At the DFT (r2SCAN) level, La3RhAl3Si2 in P-62m shows an average imaginary part of the interband relative permittivity (800–2500 nm) of 20.
According to DFT (r2SCAN), Nb14WAl in P4/mmm has an average imaginary part of the interband relative permittivity (800–2500 nm) of 59.